When the (100) orthorhombic PdK2S2 surface in Pbam, orthorhombic (10.2 Å slab) is calculated with HISS, the computed energy band gap is 1.7 eV.